Computed values

Gd2FeCoSi2 [P-4m2] | r2SCAN | NN Co–Si separation: 2.34 Å | NN Fe–Si separation: 2.34 Å | NN Gd–Fe separation: 2.94 Å